bare TiN(100), reaction nPrCOOH → C4H7O2* + H* (by O-H scission, with the H going to the surface's N; nPrCOOH = butanoic acid), 1.16 nm² cell, gas at 10 Pa by transition-state theory on optB88-vdW//r²SCAN+rVV10 (remark: r2SCAN+rVV10 missed its lab check on sticking probabilities; the saddle may be that of another motion) -> log10(k_rev/s⁻¹) at 250 °C 8.5, log10 of the forward turnover frequency in s⁻¹ at 250 °C, neglecting the reverse reaction 4.4
gas-phase reaction Al(N(CH3)2)F2 → AlHF2 + CH3NCH2 by RPBE//PBE0-D3(BJ) (remark: the same calculation in ωB97M-V missed its lab check on main-group barriers) -> enthalpy of activation at 298 K for a single step 142.5 kJ mol⁻¹
amorphous TiO2 surface with an OH density of 4.1 nm⁻², reaction MoO2Br2 → MoO2Br* + Br*, supercell area of 1.46 nm² by optB88-vdW//r²SCAN+rVV10 (remark: r2SCAN+rVV10 missed its lab check on barriers; one patch of a glass that a learned potential made; the saddle may be that of another motion) -> ΔE‡ (from the adsorbed state) 0.31 eV, transition-state level, with the zero of energy at the separated reactants -0.90 eV
splitting of Ge(SiH3)(OH)2-SiH3 (model cluster for SiGe) at its Ge–Si bond by aqueous HF with two etchant molecules taking part, 1 M pre-complexed etchant, +3 explicit H2O, direct reaction, no adduct formed by ωB97M-V/C-PCM//B3LYP-D4 (remark: this method missed its lab check) -> ΔGRC relative to isolated reactants (T = 25 °C) 18.9 kJ mol⁻¹, ΔG(TS1) vs. separated reactants (Ge-F forms, Ge-Si breaks, 25 °C) 162.3 kJ mol⁻¹, relative free energy of the post-cleavage intermediate carrying a new group on its center (25 °C, sum of isolated reactants set to zero) 158.6 kJ mol⁻¹, ΔGPC relative to isolated reactants (T = 25 °C) -16.4 kJ mol⁻¹
SnO2 (P42/mnm) doped on the Sn site at an atomic ratio Sb/(Sb + Sn) = 3.12% (8.6×10²⁰ cm⁻³), periodic neutral impurities, r2SCAN lattice of the undoped host, spin-orbit coupling neglected by LAK on r²SCAN geometries (remark: the same calculation in HSE06 missed its lab check) -> Burstein–Moss shift of the undoped host at the same electron concentration in the rigid-band approximation 1.238 eV, m*_opt (undoped host, rigid bands, same electron concentration) 0.381 m_e, unscreened plasma frequency ħω_p (rigid-band model of the undoped host, same electron density) 1.77 eV
HZO (HfZrO4) (Pc), Al_Hf center, polar orthorhombic phase, Hf and Zr in alternate (001) planes, charge 0, spin 1/2, about C1 symmetry, nucleus: Hf with 7 O at 2.04 to 2.27 Å, 3.73 Å from the atom with the most spin by HSE06 (remark: a lower, rearranged state exists; the isotropic part lacks core polarization) -> isotropic hyperfine coupling constant of ¹⁷⁷Hf -3.89 MHz, ¹⁷⁷Hf anisotropic hyperfine parameter b (A∥ = a + 2b) 0.12 MHz
bare copper(111), reaction Ru(EtCp)2 → Ru(EtCp)* + EtCp* (Ru(EtCp)2 = bis(ethylcyclopentadienyl)ruthenium) at a full inhibitor layer of CF3COOH (bound by CF3COOH → C2O2F3* + ½ H2; 6.1 per nm²), less one molecule per cell,, lateral cell area 1.48 nm², under 10 Pa of gas by transition-state theory on rev-vdW-DF2//r²SCAN+rVV10 (remark: not checked against measurements; a surface atom is drawn up, over an unknown barrier; from a constrained structure, not a true saddle; the adsorbed precursor is ionized, so this holds only at about one per cell; the final products' energy is unknown; the inhibitors move aside, over an unknown barrier; with estimated vibrations) -> log10 of net reaction events per site per second at 150 °C, disregarding competing reactions -40.4, log10 of net reaction events per site per second at 250 °C, disregarding competing reactions -32.8, log10 of net reaction events per site per second at 350 °C, disregarding competing reactions -27.6
third intermediate in the aqueous cleavage of the Si-O bond of SiF3-OSi(CH3)3 (a cluster model of a silylated oxide or low-k film) by water, 3 further explicit waters, in pure water, associative path; at this point: adduct by ωB97M-V/SMD//B3LYP-D4 -> Si-O WBO (bond to leaving group) 0.45, intrinsic atomic orbital partial charge on the central silicon atom 2.03 e, IAO charge on the leaving O -0.84 e
CH3CHOH on Br-precovered Mo(110) (5.3 Br/nm²), A = 1.12 nm² by rev-vdW-DF2 (remark: this method missed its lab check on clean surfaces; the layer rearranges into a higher form than its reference, and a lower one may exist) -> formation energy w.r.t. CH4(g) + H2O(g) + H2(g) 1.58 eV, change in E_ads with respect to the pristine surface (positive = less strongly bound) 0.59 eV
the second transition state in the aqueous cleavage of the Si-N bond of Si(OH)2-NH in the ring Si(OH)2NH(SiH2NH)3 (a cluster model of silicon nitride) by water, 3 further explicit waters, in pure water, associative path; at this point: 3 H transfers by B3LYP-D4/C-PCM -> Si–N distance to the leaving group 1.765 angstrom, imaginary frequency magnitude 556 cm^-1
bare W(110), MoOCl4 adsorbed on a full inhibitor layer of butanethiol (bound by BuSH → C4H9* + S* + ½ H2; 2.7 per nm²), 1.48 nm² cell by r²SCAN+rVV10 (remark: the inhibitors move aside, over an unknown barrier) -> nearest-neighbor distance from the molecule's Cl to surface W 2.57 angstrom, height of the precursor Mo atom above the topmost heavy atom of the undisturbed layer -0.2 angstrom, sum of the Bader net atomic charges over the adsorbed molecule -1.00 e
NH2/NH-terminated amorphous Si3N4 (4.3 NH2/nm², 4.3 NH/nm²), reaction [C5H7O2]* + Ti(NMe2)4 → NMe2* + [C5H7O2]Ti(NMe2)3 (Ti(NMe2)4 = tetrakis(dimethylamido)titanium) at a full inhibitor layer of acetylacetone (enol) (bound by Hacac + NH2* → C5H7O2* + NH3; 3.4 per nm²), less one molecule per cell,, lateral cell area 1.16 nm², under 10 Pa of gas by transition-state theory on HSE06-D3(BJ)//r²SCAN+rVV10 (remark: not checked against measurements; from a constrained structure, not a true saddle; its edge-sharing tetrahedra may be unusually reactive; one patch of a glass that a learned potential made; the final products' energy is unknown; the slab has a lower form; with estimated vibrations) -> log10 of net reaction events per site per second at 150 °C, disregarding competing reactions -45.7, log10 of net reaction events per site per second at 250 °C, disregarding competing reactions -37.7, log10 of net reaction events per site per second at 350 °C, disregarding competing reactions -32.3